Computed values

clean TiN (100) facet, bis(ethylcyclopentadienyl)ruthenium adsorbed on a full inhibitor layer of butyltrihydroxysilane (bound by Si(nBu)(OH)3 → SiC4H11O3* + ½ H2; 5.6 per nm²), less one molecule per cell,, cell footprint 1.78 nm²
functional: transition-state theory on rev-vdW-DF2//r2SCAN+rVV10
remark: not checked against measurements; with estimated vibrations
log10[k_des,mol (s⁻¹)] at 150 °C: 12.6

methyl-functionalized amorphous SiO₂ (model of SiOCH) with 2.8 Si-CH₃/nm² and 1.4 OH/nm², Si2Cl6 adsorbed on a full inhibitor layer of (dimethylamino)trimethylsilane (bound by SiMe3(NMe2) + H* → SiC3H9* + C2H7N; 0.7 per nm²), cell footprint 1.45 nm²
functional: transition-state theory on HSE06-D3(BJ)//r2SCAN+rVV10
remark: not checked against measurements; one patch of a glass that a learned potential made; the slab may have a lower form; with estimated vibrations
log10[k_des,mol (s⁻¹)] at 250 °C: 11.7
log10[k_des,mol (s⁻¹)] at 400 °C: 12.9

Si(100)-(2×1) with H-Si-Si-H surface dimers (one H per dimer atom), butanal adsorbed, cell footprint 1.18 nm²
functional: transition-state theory on HSE06-D3(BJ)//r2SCAN+rVV10
remark: not checked against measurements
log10[k_des,mol (s⁻¹)] at 150 °C: 12.8

a-Al₂O₃ with a surface OH coverage of 7.2 per nm², Mo(CO)6 adsorbed on a full inhibitor layer of hexanethiol (bound by HexSH + OH* → C6H13S* + H2O; 4.5 per nm²), cell footprint 1.11 nm²
functional: transition-state theory on optB88-vdW//r2SCAN+rVV10
remark: not checked against measurements; one patch of a glass that a learned potential made; the slab has a lower form; with estimated vibrations
log10[k_des,mol (s⁻¹)] at 150 °C: 10.3
log10[k_des,mol (s⁻¹)] at 250 °C: 11.5
log10[k_des,mol (s⁻¹)] at 350 °C: 12.3

Cu(100), with half a layer of Cl in fourfold hollows (c(2×2)), H2 adsorbed, 1.01 nm² cell
functional: transition-state theory on rev-vdW-DF2//r2SCAN+rVV10
remark: not checked against measurements
log10[k_des,mol (s⁻¹)] at 150 °C: 12.0
log10[k_des,mol (s⁻¹)] at 250 °C: 11.9
log10[k_des,mol (s⁻¹)] at 350 °C: 11.9
log10[k_des,mol (s⁻¹)] at 450 °C: 11.8

clean W(110) surface, bis(tert-butylimido)bis(dimethylamido)molybdenum adsorbed on a full inhibitor layer of trimethoxy(propyl)silane (bound by Si(nPr)(OMe)3 → SiC5H13O2* + CH2O* + ½ H2; 2.0 per nm²), cell footprint 1.48 nm²
functional: transition-state theory on rev-vdW-DF2//r2SCAN+rVV10
remark: not checked against measurements; with estimated vibrations
log10[k_des,mol (s⁻¹)] at 150 °C: 12.0

bare Ru(0001), HfI4 adsorbed on a full inhibitor layer of ethanol (bound by EtOH → C2H5O* + ½ H2; 5.7 per nm²), less one molecule per cell,, 1.57 nm² cell
functional: transition-state theory on optB88-vdW//r2SCAN+rVV10
remark: not checked against measurements; it binds more strongly between the inhibitors; with estimated vibrations
log10[k_des,mol (s⁻¹)] at 150 °C: 11.8
log10[k_des,mol (s⁻¹)] at 250 °C: 13.0

a-HfO₂ with a surface OH coverage of 6.7 per nm², dichlorobis(cyclopentadienyl)hafnium adsorbed on a full inhibitor layer of acetylacetone (enol) (bound by Hacac + OH* → C5H7O2* + H2O; 3.3 per nm²), less one molecule per cell,, cell footprint 1.19 nm²
functional: transition-state theory on rev-vdW-DF2//r2SCAN+rVV10
remark: not checked against measurements; one patch of a glass that a learned potential made; with estimated vibrations
log10[k_des,mol (s⁻¹)] at 150 °C: 12.0

clean Mo(110) surface, bis(tert-butylimido)bis(dimethylamido)molybdenum adsorbed on a full inhibitor layer of 3-hexyne (bound by hexyne → C6H9* + ½ H2; 3.3 per nm²), less one molecule per cell,, cell footprint 1.54 nm²
functional: transition-state theory on rev-vdW-DF2//r2SCAN+rVV10
remark: not checked against measurements; with estimated vibrations
log10[k_des,mol (s⁻¹)] at 150 °C: 11.7

amorphous Si3N4 with 4.3 NH2 and 4.3 NH per nm², Mo(CO)6 adsorbed on a full inhibitor layer of acetylacetone (enol) (bound by Hacac + NH2* → C5H7O2* + NH3; 3.4 per nm²), 1.16 nm² cell
functional: transition-state theory on rev-vdW-DF2//r2SCAN+rVV10
remark: not checked against measurements; one patch of a glass that a learned potential made; the slab has a lower form; with estimated vibrations
log10[k_des,mol (s⁻¹)] at 150 °C: 12.7